Calculated properties

SiO2(101) surface in the α-cristobalite phase with a silanol number of 4.9 OH/nm² (single silanols), etch step (*O)3Si(OH) + H3PO4(g) → (*O)2Si(OH)(OPO(OH)2) + *OH (H3PO4 breaking the Si-O back bond), 1.63 nm² cell / r²SCAN+rVV10 / change in the cell's outward dipole (with the products adsorbed, from the surface before the step): 0.40 e Å
near-interface N-Si2 dangling bond in the Si4O5N2/Si(001) system, 3.7 Å into the amorphous Si4O5N2 from interface 2, total charge 0, reaction: N• + H2 → N-H + H / r²SCAN+rVV10 (remark: one path at one site in one model; not checked against measurements) / reverse barrier: 0.67 eV
clean Ru(0001), C atom (in C4CrO4; bonded to O and Cr, and to 2 Ru of the surface) of reacted Cr(CO)6 (split into C4CrO4 (on Ru) and 2 × CO (on Ru)), coverage 0.99 per nm² / r²SCAN on r²SCAN+rVV10 geometries (remark: other products may be lower) / Bader charge of C (ground state): 0.49 e / Bader charge of C (with the core hole, counting its charge): -0.17 e / adsorbate's gain of Bader electrons with the core hole (which overstates the charge transfer): 1.06
Ce-doped tetragonal HfO2 (P42/nmc) with 12.5% of the cation sites substituted, stress-free, one quasi-random Hf28Ce4O64 cell / r2SCAN (remark: not checked against measurements; the tetragonal cell is distorted, and is tetragonal only on average) / mean optical permittivity: 5.06
Si3N4 (amorphous), one Kr atom, at one cell's bottleneck, in a ring of 7 Si and 7 N atoms, centred 1.59 Å from the nearest atom of the undisturbed glass, closest contact Kr to N 2.48 Å, at the transition state / r²SCAN+rVV10 (remark: a learned potential made the glass; bonds of the glass change) / Bader charge of Kr: -0.02 e / largest displacement of an atom of the glass: 1.96 Å / strain energy of the glass: 7.06 eV / strain energy that stays once the gas is removed: 3.66 eV
rutile germanium dioxide (P42/mnm), Zn atom occupying a Ge lattice site / HSE06 (remark: a further charge may be stable) / highest stable charge: 0.00 e / lowest stable charge: -2 e
solid Zn(C11H22N2OPS)2 (C11H22N2OPS has SMILES CC(C)P([S-])(=NC(=O)N1CCCC1)C(C)C), molecular crystal, space group P-1, 2 formula units per primitive cell / rev-vdW-DF2 / density: 1.403 g/cm³ / lowest optical phonon wavenumber at Γ: 26 cm-1
reaction MoO(C2H5)F3* + H* → MoOF3* + C2H6* on the Mo(110) surface / RPBE//rev-vdW-DF2 (remark: this method puts whole depositions too far uphill) / reaction energy (each species adsorbed separately): -0.48 eV
gaseous Zn(NHtBu), name: (tert-butylamido)zinc / PBE0-D3(BJ)//ωB97X-D3(BJ) (remark: not checked against measurements; the ion is at best metastable) / adiabatic ionization energy: 7.32 eV
reaction H2O* + Cl* → HCl* + OH* on the W(110) surface / rev-vdW-DF2 (remark: not checked against measurements) / reaction energy (each species adsorbed separately): 1.05 eV
a-InGaZnO4, O atom (bonded to 3 In and 1 Ga; 3.61 Å from the defect) at interstitial H (charge -1; as H on metal; nearest metals Zn at 1.6 Å, Zn at 1.8 Å, In at 2.7 Å, In at 2.7 Å and Zn at 3.2 Å) / HSE06 on r²SCAN geometries (remark: such values missed their lab check; a learned potential made the glass; usually not the lowest form at this charge; includes a lasting rearrangement of the glass) / quadrupole coupling C_Q of ¹⁷O: -1.35 MHz
an O vacancy near the interface of monoclinic HfO2(001) on amorphous SiO2, 3.4 Å into the amorphous SiO2 from interface 1, at a site bonded to 2 Si / r2SCAN (remark: one site in one model; one charge is only metastable; the same calculation in HSE06 missed its lab check) / transition level above valence band of monoclinic HfO2 (0/-1): 5.08 eV / transition level above valence band of monoclinic HfO2 (0/-2): 5.05 eV / transition level above valence band of monoclinic HfO2 (-1/-2): 5.01 eV
Be5 Pd1 (F-43m), r2SCAN structure / HSE06 + Boltzmann transport with a constant mean free path (remark: the same calculation in r2SCAN missed its lab check) / ordinary weak-field Hall coefficient at 295 K (negative if electron-like): 8.65 ×10⁻¹⁰ m³/C
gas-phase dissociative electron attachment e⁻ + InMe(NH2)2 → In(NH2)2 + CH3⁻ / CCSD(T)//ωB97X-D3(BJ) (remark: not checked against measurements) / thermochemical threshold energy at 0 K: 2.70 eV
non-crystalline In-Zn oxide of metal composition In:Zn = 2:1, O atom (bonded to 3 In and 1 Zn; 3.89 Å from the defect) at interstitial H (charge -1; as a hydroxyl; nearest metals In at 2.3 Å, Zn at 2.3 Å, In at 2.4 Å, In at 2.5 Å and In at 2.9 Å) / HSE06 on r²SCAN geometries (remark: such values missed their lab check; a learned potential made the glass; it may ionize in a larger cell; metals trap two of the electrons, and in HSE06 such forms are almost never as stable as charge +1; includes a lasting rearrangement of the glass) / quadrupole coupling C_Q of ¹⁷O: 2.70 MHz
gas-phase dissociative electron attachment e⁻ + As(tBu) → As + tBu⁻ / ωB97M-V//ωB97X-D3(BJ) (remark: not checked against measurements) / thermochemical threshold energy at 0 K: 2.20 eV
monoclinic HfO2 (P21/c), Al on Hf's site next to Sn on Hf's site, charge -1 / r2SCAN / Bader charge of O (one atom 0.7 Å from the defect's centre): -1.40 e / Bader charge of O (one atom 2.2 Å from the defect's centre): -1.37 e / Bader charge of O (one atom 2.3 Å from the defect's centre): -1.39 e / Bader charge of O (one atom 2.4 Å from the defect's centre): -1.33 e / Bader charge of Hf (one atom 2.8 Å from the defect's centre): 2.63 e / Bader charge of O (mean over 2 atoms 2.9 Å from the defect's centre): -1.31 e
amorphous In-Zn oxide (In:Zn = 1:3), Zn atom (bonded to 4 O; 3.63 Å from the defect) at an O vacancy holding one H (charge +1; as H on metal; the missing O was bonded to 3 In and 1 Zn; nearest metals Zn at 2.0 Å, In at 2.1 Å, In at 2.2 Å, In at 2.7 Å and Zn at 2.8 Å) / r2SCAN (remark: such values missed their lab check; a learned potential made the glass) / quadrupole coupling C_Q of ⁶⁷Zn: 15.6 MHz / field-gradient asymmetry η: 0.46
clean Si(001)-(2×1) surface, band of the Si-H stretch of SiH bonded to two Cl and Ge (one mode per cell) at the reacting site after the step SiH2Cl2(g) → SiHCl2* + H* (at the two atoms of one dimer (bare Ge and bare Ge)), 2.4 nm² cell / PBEsol (remark: the product may have lower forms) / mean length of the stretching bonds: 1.497 Å
gaseous ScH2, name: scandium dihydride / ωB97M-V//ωB97X-D3(BJ) (remark: a ground state's spin is unsure) / change in the cation's energy on relaxing from the neutral's geometry: -0.20 eV
bare C54-TiSi2(001), reaction [C4H9S]* + HfCl4 → Cl* + [C4H9S]HfCl3 at a full inhibitor layer of butanethiol (bound by BuSH → C4H9S* + H*; 5.1 per nm²), less one molecule per cell,, 1.57 nm² cell, gas at 10 Pa / transition-state theory on r²SCAN+rVV10 (remark: not checked against measurements; from a constrained structure, not a true saddle; the products lie above the transition state; the separated products may be too high; the slab has a lower form; the top may be a constrained point on the way into the layer; with estimated vibrations) / log10 of the net rate per site in s⁻¹, ignoring competing reactions (150 °C): -7.4 / log10 of the net rate per site in s⁻¹, ignoring competing reactions (250 °C): -4.8 / log10 of the net rate per site in s⁻¹, ignoring competing reactions (350 °C): -3.0
an isolated pair of neutral Ar and Pb atoms, lowest electronic state found, relative to the separate atoms / scalar-relativistic ωB97M-V (remark: not checked against measurements; lacks spin-orbit coupling, which matters here) / interaction energy (1 Å apart): 182.8 eV / interaction energy (1.1 Å apart): 123.8 eV / interaction energy (1.2 Å apart): 85.18 eV / interaction energy (1.3 Å apart): 59.02 eV / interaction energy (1.4 Å apart): 41.02 eV / interaction energy (1.5 Å apart): 28.54 eV
gaseous MoO2S⁺, doublet, cation of: dioxosulfidomolybdenum / ωB97X-D3(BJ) / Mo-O distance (center to ligand): 1.645 Å / Mo-S distance: 2.238 Å / O-Mo-O angle: 108 degrees / O-Mo-S angle: 106 degrees
neutral Pd atom interacting with a neutral Au atom in vacuum, lowest electronic state found, positive if the Au end is positive / scalar-relativistic r²SCAN / dipole moment (1.5 Å apart): -0.34 D / dipole moment (1.6 Å apart): -0.64 D / dipole moment (1.8 Å apart): -1.24 D / dipole moment (2 Å apart): -1.58 D / dipole moment (2.2 Å apart): -1.89 D / dipole moment (2.4 Å apart): -2.20 D
clean (0001) surface of ruthenium in comparison with amorphous SiO2 bearing 4.1 OH per square nanometer, initial uptake of RuO4 after the inhibitor (dimethylamino)trimethylsilane (100 Pa; a layer with a one-molecule gap in each cell wherever it stays), precursor at 10 Pa / transition-state theory on optB88-vdW//r²SCAN+rVV10 (no better than guessing on published processes) (remark: r2SCAN+rVV10 missed its lab check on sticking probabilities; first steps on ideal surfaces, not a film's selectivity; one patch of a glass that a learned potential made; the slab has a lower form; this approach missed its lab check on selectivity; uptake on Ru(0001) may be too high; uptake on SiO2 may be too high) / log10 of the uptake rate on Ru(0001) over that on SiO2 (150 °C): 13.6 / log10 of the uptake rate on Ru(0001) over that on SiO2 (250 °C): 12.1
interfacial Ta at coincident Mo(110)/TiN(001), one solute atom per 0.84 nm², matched at 12:10 surface cells, rotated by 26.2°, TiN strained by -1.9% and -4.1% / RPBE (remark: the same calculation in r2SCAN missed its lab check; an idealized interface, with no sites tried inside the TiN; the fracture surfaces are metastable) / Rice-Wang change in the work of separation per solute atom (negative if embrittling) (solute on the TiN fracture surface): 4.99 eV
C11b MoSi2 with B substituted on Si sites at the (112)[1-10] symmetric tilt grain boundary, one solute atom per 0.82 nm² / RPBE (remark: not checked against measurements; the solute relaxes over 1 Å off that site) / segregation energy from a substitutional site in bulk MoSi2 (negative if bound) (most stable site): -1.26 eV
polar tetragonal (P4mm) KNbO3(001) slab between the (001) faces of two short-circuited iridium electrodes, 17 cation planes thick, ending in NbO2, fcc Ir strained to fit the film, abrupt single-domain model, planes counted from the interface that the polarization points away from / r²SCAN+rVV10 (remark: not checked against measurements) / out-of-plane polar cation-anion offset in cation plane 1: -0.01 Å / out-of-plane polar cation-anion offset in cation plane 2: 0.11 Å / out-of-plane polar cation-anion offset in cation plane 3: 0.10 Å / out-of-plane polar cation-anion offset in cation plane 4: 0.07 Å / out-of-plane polar cation-anion offset in cation plane 5: 0.11 Å / out-of-plane polar cation-anion offset in cation plane 6: 0.06 Å
CaZn5 (P6/mmm) / PBEsol + Boltzmann transport (remark: the same calculation in r2SCAN missed its lab check) / phonon-limited resistivity at 373 K (along a): 17.6 μΩ cm / phonon-limited resistivity at 373 K (along c): 11.9 μΩ cm / phonon-limited resistivity at 373 K (averaged over directions): 15.2 μΩ cm
one aluminum atom on an unsupported hexagonal BN monolayer with a 21.8° tilt boundary of five- and seven-membered rings, with N-N bonds / HSE06+rVV10 on r²SCAN+rVV10 geometries (remark: not checked against measurements; a trap on the path costs more to leave; from below, a trap on the path costs more to leave; the highest hop lies on one face, not in the crossing) / barrier to pass through the sheet from where it lands (from above): 0.76 eV / barrier to pass through the sheet from where it lands (from below): 0.74 eV
the gas-phase dissociative electron attachment e⁻ + AlPhCl → AlPh⁻ + Cl / B2GP-PLYP-D3(BJ)//ωB97X-D3(BJ) (remark: not checked against measurements) / thermochemical threshold energy at 0 K: 3.40 eV
polar orthorhombic (Pca21) ZrO2 with Ti on 18.8% of the cation sites, stress-free, one quasi-random Zr26Ti6O64 cell, uniform polarization reversal with the polar and spacer layers swapping roles / r2SCAN (remark: not checked against measurements) / energy of the reversed state relative to the start, with the dopants left in place: -12.9 meV per formula unit / spontaneous polarization (half the charge switched along c): 39.4 μC/cm²